DFT results

Q: What does DFT-LDA give for polar orthorhombic (Pca21) ZrO2 with Be on 3.12% of the cation sites and compensating vacancies on 1.56% of the O sites (epitaxially strained to the (111) plane of the polar phase at -2% biaxial strain, in its own lowest-energy orientation, single Zr31BeO63 SQS) (remark: not checked against measurements)?
A: The shortest cell edge in the pseudocubic setting is 4.978 Å, the bpc (apc ≤ bpc ≤ cpc) is 4.995 Å and the pseudocubic long-axis length is 5.171 Å.

Q: What does r2SCAN on HSE06 geometries give for Mg on Si's site next to interstitial Li in alpha-quartz SiO2 (space group P3221) (charge +1, spin 1, about C2 symmetry, nucleus: O with 2 Si at 1.59 to 1.64 Å, 2.52 Å from the atom with the most spin, mean of 2 alike) (remark: the ground state is unsure)?
A: The ¹⁷O quadrupole coupling constant is -4.75 MHz and the atomic spin population (Voronoi partitioning) is 0.065 electrons.

Task: estimate the r2SCAN+rVV10 on r2SCAN geometries result for an added Ir atom in a-CaMgSi2O6 (cell average, taking the minimum-energy configuration from each cell) (remark: not checked against measurements; a learned potential made the glass).
Answer: ε(3+/2+) − Ev 1.68 eV, ε(2+/+) − Ev 1.88 eV, ε(+/0) − Ev 2.36 eV and ε(0/-) − Ev 2.82 eV

Task: estimate the HSE06 hybrid DFT result for Ag on Y's site in YAG (Y3Al5O12) (space group Ia-3d) (remark: a further charge may be stable).
Answer: lowest stable charge state q -2 e

Q: What does optB88-vdW//rev-vdW-DF2 give for dissociation of adsorbed SiH3Cl into SiH3* and Cl* on Si-terminated NbSi2(10-12) bearing 7.8 CH3O per nm² (slab area 1.53 × 10⁻¹⁴ cm² per cell) (remark: the same calculation in rev-vdW-DF2 missed its lab check on clean surfaces' barriers; the surface itself rearranges; the layer rearranges into a higher form than its reference, and a lower one may exist; the saddle has no imaginary mode on a rigid slab; the barrier may be too low, as DFT didn't follow the whole path)?
A: The reverse activation barrier from the separately adsorbed products is 1.45 eV.

Q: What does optB86b-vdW on r2SCAN geometries give for a substitutional vanadium impurity at the Pt site in PtAl2 intermetallic (space group Fm-3m) (remark: not checked against measurements)?
A: The V impurity formation energy, referenced to bulk V and bulk Pt is 4.48 eV.

Task: estimate the LAK ΔSCF on r2SCAN geometries result for an N atom (bonded to 5 Ti at 1.98 to 2.12 Å; 2.2 Å from the defect's centre; 1.0 Å into the electrode from the electrode's outer plane that the polarization points towards) at a Ti vacancy (2.3 Å into the electrode from the electrode's outer plane that the polarization points towards) in a stack of orthorhombic Hf0.5Zr0.5O2 between TiN(111) electrodes with 5.6 more O per nm² (remark: atoms' shifts narrowly missed their lab check; one small model of the interface; the oxide has a head-to-head domain wall).
Answer: Fermi-level-referenced N 1s binding energy (calibrated with one measured line) 396.96 eV and N 1s CLS vs. the average BE in the defect-free electrode interior 0.06 eV

Q: What does RPBE//r2SCAN+rVV10 give for the etch step (*Ge)GeCl3 + Cl2(g) → *GeCl + GeCl4(g) (Cl2 breaking the last Ge-Ge back bond; once the site has reacted with 2 Cl2) on (2×1)-reconstructed Si0.5Ge0.5(100) surface with each dimer atom terminated by one chlorine atom (at the Ge initially coordinated to three Cl (2.17, 2.17, 2.19 Å) and one Ge (2.57 Å), cleavage of its 2.57 Å bond, 1.22 nm² surface cell) (remark: not checked against measurements; includes the strain of a crowded layer; may include the relief of strain in an etched pit; one random arrangement of the alloy)?
A: The E(separated products) − E(separated reactants) is -3.94 eV.

Q: What does r2SCAN+rVV10 give for a Cl atom (bonded to B, and to Zr of the surface; one of 2 alike) of intact adsorbed BCl3 on ZrO2(-111) (monoclinic, clean surface) (at a coverage of 0.75/nm²)?
A: The chlorine–boron bond length is 2.01 Å, the Cl–Zr(surf) bond length is 2.75 Å and the vertical offset Δz from the highest non-H atom of the pre-adsorption surface is 1.3 Å.

Task: estimate the r2SCAN meta-GGA result for a Zn atom (bonded to 4 O at 1.92 to 2.04 Å) in amorphous In-Zn mixed oxide with a molar In-to-Zn ratio of 1:1 (no defects, quench #6) (remark: such values missed their lab check; a learned potential made the glass).
Answer: C_Q (e²qQ/h) of ⁶⁷Zn 28.9 MHz and asymmetry parameter η of the electric field gradient tensor 0.21

Task: estimate the DFT (PBEsol) result for the band of the Ga-O stretch of OH bonded to Ga (the higher in wavenumber of 2 such; one mode per cell) at the reacting site before the step O-H* + MoO2Cl2 → O-MoO2Cl* + HCl on amorphous InGaZnO4 with 6.9 OH per nm² (1.2 nm² cell) (remark: one small patch, and a learned potential made the glass).
Answer: average interatomic distance in the bonds that stretch 1.785 Å

Q: What does HSE06 hybrid DFT give for the C–vacancy complex (CO–VO) in α-Al2O3 (total magnetization (μB): 1 for q = -1, 0 for q = -2, metastable minimum for q = -1)?
A: The mass-weighted displacement ΔQ between charge states -1 and -2 is 1.63 amu^½ Å and the largest atomic displacement between the -1 and -2 charge states is 0.17 Å.

Q: What does DD-RSH-CAM give for an interstitial Al atom (Al_{i}) in trigonal Te (space group P3121) (remark: an unsure finite-size correction; a lower state may be missing; spin-orbit coupling matters here, and is left out; a charge may not be stable; this method missed its lab check)?
A: The ε(+/-) − Ev is 0.34 eV and the Ec − ε(+/-) is 0.07 eV.

Q: What does r2SCAN meta-GGA give for O on C's site with added H near the interface of SiO2 on 4H-SiC(11-20) (2.5 Å into the 4H-SiC from interface 1) (remark: one site in one model; not checked against measurements)?
A: The detachment energy of hydrogen as a free atom, with the charge state staying at +1 is 3.08 eV, the detachment energy of hydrogen as a free atom, with the charge state staying at 0 is 1.56 eV, the energy gained on binding a free H atom with the Fermi level at the top of the 4H-SiC valence band is 3.08 eV, the E_bind(H) (isolated-atom reference, exothermic positive, EF at midgap of 4H-SiC) is 2.78 eV and the binding energy relative to an isolated H atom with the Fermi level at the conduction band minimum of 4H-SiC (positive = bound) is 2.15 eV.

Q: What does ωB97X-D3(BJ) give for the gas-phase reaction Mo(CO)5 + SiF(OH)(OSiH3)2 → MoH(OSiF(OSiH3)2)(CO)5 (second reactant: a molecular model of a silanol beside a fluoride; surface modeled: silica) (remark: the path may end in a higher isomer of the product)?
A: The separation in the product of the hydrogen and oxygen atoms whose bond was cleaved is 3.66 Å, the residual H···O Mayer bond order in the product after cleavage of that bond is 0.00 and the Mo-H Mayer BO (bond formed, product) is 0.69.

Q: What does r2SCAN ΔSCF on r2SCAN+rVV10 geometries give for an F atom (in F5Mo; bonded to Mo, and to 2 La of the surface; F-Mo 2.07 Å, F-surface La 2.70 to 2.71 Å) of reacted MoF6 (split into F5MoO (with O from the slab, on La) and F (on La)) on bare hexagonal La2O3(0001) (coverage 0.83 per nm²) (remark: not checked against measurements; other products may be lower)?
A: The F 1s binding-energy shift excluding final-state relaxation, relative to F bound to Mo in gaseous MoF6 is -2.45 eV.

Q: What does harmonic transition-state theory on optB88-vdW//rev-vdW-DF2 give for HCHO* dissociation to CH2* and O* on Ir(111) with 1.9 preadsorbed methylcyclopentadienyl groups per nm² (slab area 1.61 × 10⁻¹⁴ cm² per cell) (remark: the same calculation in rev-vdW-DF2 missed its lab check on clean surfaces' barriers)?
A: The 200 °C forward rate constant, log10(k/s⁻¹) is 2.9, the 300 °C forward rate constant, log10(k/s⁻¹) is 4.7 and the 400 °C forward rate constant, log10(k/s⁻¹) is 5.9.

Q: What does r2SCAN+rVV10 give for perovskite BaZrO3 with 1 In for Zr and 1 interstitial H in 8 formula units (lowest arrangement found, stress-free, space group Pm) (remark: not checked against measurements)?
A: The proportion of the valence band edge derived from oxygen states is 0.88, the proportion of the valence band edge derived from indium states is 0.09, the CBM Zr fraction is 0.90 and the CBM Ba fraction is 0.06.

Q: What does rev-vdW-DF2 give for an antiparallel bilayer of H-WTe2 on HfS2 in AbC AcA stacking (stacking listed bottom to top, anions in uppercase, layers strained to a common in-plane lattice constant) (remark: not checked against measurements; rough, as the gap is nearly or fully closed; sensitive to the choice of valence shells)?
A: The spacing of the atomic planes bounding the van der Waals gap is 3.157 Å.

Q: What does r2SCAN meta-GGA give for Nb-vacancy-assisted migration of Nb-site vanadium in Nb (path: the lowest for long-range travel) (remark: an unconfirmed saddle; the same calculation in PBEsol missed its lab check)?
A: The pressure derivative of the migration barrier, dE_m/dP is 1.7 Å^3, the lowest slope of migration energy vs. tensile biaxial strain in the (110) plane among hop orientations is -83 meV/%, the highest slope of migration energy vs. tensile biaxial strain in the (110) plane among hop orientations is 66 meV/% and the strain sensitivity of the diffusion (migration) barrier, ∂Em/∂ε, uniaxial stress along [100], tension positive is -6 meV/%.

Q: What does r2SCAN+rVV10 give for the etch step (*Ge)Ge(OH)3 + H2O(g) + NH3(g) → *GeH + Ge(OH)4(g) + NH3(g) (H2O breaking the last Ge-Ge back bond, with NH3 as the proton's relay; once the site has reacted with 2 H2O) on Ge(110), with one H on each top Ge atom (1.36 nm² cell) (remark: not checked against measurements; may include the relief of strain in an etched pit)?
A: The E(separated products) − E(separated reactants) is -0.74 eV, the E(adsorbed products) − E(separated reactants) is -1.35 eV and the ΔE_des for removal of both gas-phase products is 0.62 eV.

Q: What does LC-ωPBE-D3(BJ)/SMD//B3LYP-D4 give for Hf–O bond cleavage by HF in the hafnium silicate cluster model Hf(OSiH3)2(OH)-OSiH3 in aqueous solution (3 additional explicit waters, etchant concentration 1 mol/L, via initial coordination of the entering group to the metal) (remark: this method missed its lab check; the metal has fewer neighbors than in many solids, so may react far more easily than its film; the metal may hold too few waters; ωB97M-V's barriers on metals are below measured ones; forms with a further bridge, which can be much lower, were left out)?
A: The ΔG‡ at 25 °C (maximum rise in G from the reactants or any prior minimum) is 62.0 kJ/mol and the log10 of the per-bond transition state theory rate in s⁻¹ at 25 °C in 1 M etchant is 1.9.

Task: estimate the harmonic transition-state theory on rev-vdW-DF2 result for the decomposition of surface-bound SiH3 to surface-bound SiH2 and H on Si-terminated IrSi(011) (b < a < c) bearing an Si precoverage of 15.3 per nm² (slab area 1.57 × 10⁻¹⁴ cm² per cell) (remark: this method missed its lab check on clean surfaces' barriers; the layer is metastable).
Answer: 200 °C forward rate constant, log10(k/s⁻¹) 4.6, 300 °C forward rate constant, log10(k/s⁻¹) 6.0 and 400 °C forward rate constant, log10(k/s⁻¹) 7.0

Task: estimate the optB88-vdW//rev-vdW-DF2 result for the reaction Si3H8* → SiH3SiH2* + SiH3* on Si-terminated tetragonal WSi2(112) precovered with 4.0 N(CH3)2 per nm² (1.24 nm² cell) (remark: not checked against measurements).
Answer: energy of reaction with all species adsorbed separately -0.59 eV

Q: What does PBEsol ΔSCF on r2SCAN+rVV10 geometries give for a Cl atom (in Cl5Si2; bonded to Si; Cl-Si 2.04 Å; one of 2 alike) of the adsorbed product of the step O-H* + Si2Cl6 → O-Si(SiCl3)Cl2* + HCl (SiCl3 = trichlorosilyl) on hydroxylated m-HfO2(001) at a bridging OH coverage of 7.6 nm⁻² (at a coverage of 0.95/nm²) (remark: its lab check passed, but had no case like this; the product may have lower forms)?
A: The Cl 2p3/2 core ionization energy (relative to the vacuum level of the surface with no adsorbate, calibrated using one experimental peak) is 204.54 eV.

Q: What does DFT (PBEsol) give for a single sodium atom on the (110) face of copper (remark: the same calculation in r2SCAN+rVV10 missed its lab check on barriers)?
A: The hopping barrier along the easiest diffusion direction is 0.055 eV, the hopping barrier in the direction with the second-lowest diffusion barrier is 0.405 eV and the exchange diffusion barrier with a surface atom is 0.786 eV.

Task: estimate the DFT (PBEsol) result for the band of the rock of CH3 bonded to N (mixed with the antisymmetric N-C stretch of CH3 bonded to N; the 3rd highest in wavenumber of 3 such; 2 modes per cell) at the reacting site after the step SiMe3(NMe2) → SiMe3* + NMe2* on (2×2)-O/Ru(0001), 0.25 ML in hcp hollow sites (computational cell 1.0 nm² in area) (remark: not checked against measurements; the product may have lower forms).
Answer: IR intensity per cell with the field normal to the surface 0.5 km/mol

Q: What does BEEF-vdW on rev-vdW-DF2 geometries give for an ordered monolayer of the sulfonic acid C18H38O3S (R-SO3H → RSO3* + ½ H2, R = octadecyl) on clean Rh(111) (remark: not checked against measurements; a small difference, which magnifies errors)?
A: The ΔE per added molecule (3.22 → 4.02 molecules/nm², ΔE < 0 favorable) is -1.9 eV and the ΔE per added molecule (4.02 → 4.60 molecules/nm², ΔE < 0 favorable) is 0.1 eV.

Task: estimate the r2SCAN+rVV10 result for a wurtzite Al0.67Sc0.33N(0001) capacitor with short-circuited Pt(111) electrodes (8 cation planes thick, ordered alloy with zigzag chains of the rarer cation, fcc Pt strained to fit the film, abrupt single-domain model, with W in place of the metal of the electrode's first plane at its top interface) (remark: not checked against measurements; an electrode reconstructed).
Answer: difference in average electron barrier height of the two interfaces (polarization up minus down) 0.20 eV, energy difference between polarization states (up minus down) 2.11 J/m² and top-contact voltage for zero energy difference between opposite polarizations, to linear order -0.95 V

Task: estimate the rev-vdW-DF2 result for the dissociation of adsorbed RuCl(CO)3 into adsorbed Ru(CO)3 and Cl on the Al/Ru-terminated RuAl(110) surface (remark: this method missed its lab check).
Answer: energy barrier for the surface reaction from the adsorbed initial state 0.43 eV

Task: estimate the RPBE//rev-vdW-DF2 result for the reaction AlH3(N(CH3)3)* → AlH3* + N(CH3)3* on Al/Rh-terminated RhAl(110) precovered with 15.8 Rh per nm² (slab area 1.01 × 10⁻¹⁴ cm² per cell) (remark: only an estimate, as no saddle converged; the clean surface's value is doubtful).
Answer: ETS(covered) − ETS(clean), both relative to the gas phase 0.86 eV

Task: estimate the r2SCAN+rVV10 result for PH3 adsorbed on GaN(10-10), with one OH on each top Ga and one H on each top N (coverage 1.01 per nm², intact) (remark: not checked against measurements).
Answer: electronic adsorption energy ΔE_ads, exothermic negative -0.35 eV